We ran DFT-r2SCAN on As3 B4 Ga2 Sb3 (P3m1) and found that its mean electron effective mass is 0.16 electron masses.